MnIn₂I₄ (P2₁/m, #11) | r2SCAN+U+rVV10 | net spin moment: 0.00 Bohr magnetons per atom